DFT results

[harmonic transition-state theory on optB88-vdW//rev-vdW-DF2] surface reaction CH3C(CH2)CH3_ads → CH3C(CH2)CH2_ads + H_ads on single-crystal Ru(10-11) (remark: the same calculation in rev-vdW-DF2 missed its lab check on barriers): log10 of the rate constant of the forward reaction in s⁻¹ at 200 °C = 11.0, log10 of the rate constant of the forward reaction in s⁻¹ at 300 °C = 11.3, log10 of the rate constant of the forward reaction in s⁻¹ at 400 °C = 11.6, base-10 logarithm of the per-site reverse rate constant in s⁻¹ at 300 °C and unit coverages = 6.2, log10 of the fraction of gas-phase collisions with the surface that lead to reaction at 300 °C = 0.0
[harmonic transition-state theory on RPBE//rev-vdW-DF2] surface reaction CH3C(O)CC(CH2)O_ads → CH3C(O)CC(CH)O_ads + H_ads on single-crystal Mo(110): log10 of the rate constant of the forward reaction in s⁻¹ at 200 °C = 3.6, log10 of the rate constant of the forward reaction in s⁻¹ at 300 °C = 5.2, log10 of the rate constant of the forward reaction in s⁻¹ at 400 °C = 6.3, base-10 logarithm of the per-site reverse rate constant in s⁻¹ at 300 °C and unit coverages = 4.2